First-principles data

According to r²SCAN, AuCuGa$_2$Hf$_2$ (space group P3m1, no. 156) has a mean ε2 over 800–2500 nm (interband only, no Drude term) of 21.
At the r2SCAN+rVV10 level, Ca3PtSn3Bi2 (space group P-62m) shows a mean ε2 over 800–2500 nm (interband only, no Drude term) of 27.
At the r²SCAN level, AsRh$_2$Sb (space group Pmn2$_1$, no. 31) shows a mean ε2 over 800–2500 nm (interband only, no Drude term) of 26.
According to r²SCAN, CrMnTi (space group Imma, no. 74) has a mean ε2 over 800–2500 nm (interband only, no Drude term) of 43.
According to r²SCAN, CuCoIrS4 (space group Imma) has a mean ε2 over 800–2500 nm (interband only, no Drude term) of 11.
According to r²SCAN, CuPdPt$_2$ (space group R-3m, no. 166) has a mean ε2 over 800–2500 nm (interband only, no Drude term) of 52.
According to r²SCAN, Hf$_2$PtV (space group P4/mmm, no. 123) has a mean ε2 over 800–2500 nm (interband only, no Drude term) of 27.
At the r²SCAN level, Ga$_3$Ru$_4$Zr (space group R-3m, no. 166) shows a mean ε2 over 800–2500 nm (interband only, no Drude term) of 23.
At the r²SCAN level, AlB2-type B$_2$Zr (space group P6/mmm, no. 191) shows a mean ε2 over 800–2500 nm (interband only, no Drude term) of 26.
At the r2SCAN+rVV10 level, CaLa$_4$P$_5$ (space group Immm, no. 71) shows a mean ε2 over 800–2500 nm (interband only, no Drude term) of 6.7.
According to r²SCAN, Al$_3$AuNb$_2$ (space group P6$_3$/mmc, no. 194) has a mean ε2 over 800–2500 nm (interband only, no Drude term) of 37.
At the r²SCAN level, TmZn$_{12}$ (space group I4/mmm, no. 139) shows a mean ε2 over 800–2500 nm (interband only, no Drude term) of 45.
At the r²SCAN level, GaGe$_4$Pd$_3$Y$_2$ (space group P-4m2, no. 115) shows a mean ε2 over 800–2500 nm (interband only, no Drude term) of 31.
At the r²SCAN level, La$_2$Pt$_7$ (space group R-3m, no. 166) shows a mean ε2 over 800–2500 nm (interband only, no Drude term) of 45.
At the r²SCAN level, Nb2Si (space group Pnma) shows a mean ε2 over 800–2500 nm (interband only, no Drude term) of 41.
At the r²SCAN level, GeSiTi (space group Fdd2, no. 43) shows a mean ε2 over 800–2500 nm (interband only, no Drude term) of 26.
At the r²SCAN level, HfP$_4$Ru$_6$ (space group P-6m2, no. 187) shows a mean ε2 over 800–2500 nm (interband only, no Drude term) of 28.
At the r²SCAN level, C$_2$Hf$_4$SiSn (space group P-6m2, no. 187) shows a mean ε2 over 800–2500 nm (interband only, no Drude term) of 26.
At the r²SCAN level, OsPTi (space group P-62m, no. 189) shows a mean ε2 over 800–2500 nm (interband only, no Drude term) of 32.
According to r²SCAN, Ni6BAs2 (space group P-62m) has a mean ε2 over 800–2500 nm (interband only, no Drude term) of 34.
According to r2SCAN+rVV10, CSe$_2$V$_2$ (space group R-3m, no. 166) has a mean ε2 over 800–2500 nm (interband only, no Drude term) of 20.
At the r²SCAN level, Ru$_5$Sc$_2$Si$_2$Ta (space group P4/mbm, no. 127) shows a mean ε2 over 800–2500 nm (interband only, no Drude term) of 14.
According to r²SCAN, In$_2$IrSc (space group Cmcm, no. 63) has a mean ε2 over 800–2500 nm (interband only, no Drude term) of 23.
At the r2SCAN+rVV10 level, Ge$_2$La$_6$Se$_3$Te (space group C2/m, no. 12) shows a mean ε2 over 800–2500 nm (interband only, no Drude term) of 6.0.
At the r2SCAN+rVV10 level, AgAu2Te4 (space group I41/a) shows a mean ε2 over 800–2500 nm (interband only, no Drude term) of 24.
At the r²SCAN level, Cs2AgPbF6 (space group Fm-3m) shows a mean ε2 over 800–2500 nm (interband only, no Drude term) of 3.5.
According to r²SCAN, Sr2InAl3 (space group Cm) has a mean ε2 over 800–2500 nm (interband only, no Drude term) of 26.
According to r²SCAN, Ga$_3$Hf$_2$ (space group Fdd2, no. 43) has a mean ε2 over 800–2500 nm (interband only, no Drude term) of 30.
At the r²SCAN level, B$_2$Nb$_2$Ru$_5$Sb (space group P4/mbm, no. 127) shows a mean ε2 over 800–2500 nm (interband only, no Drude term) of 18.
At the r²SCAN level, AgCuLaY (space group F-43m, no. 216) shows a mean ε2 over 800–2500 nm (interband only, no Drude term) of 29.
At the r²SCAN level, Ga$_2$Pd$_3$Pt$_3$ (space group Pmmm, no. 47) shows a mean ε2 over 800–2500 nm (interband only, no Drude term) of 28.
At the r2SCAN+rVV10 level, In2Se (space group C2/m) shows a mean ε2 over 800–2500 nm (interband only, no Drude term) of 19.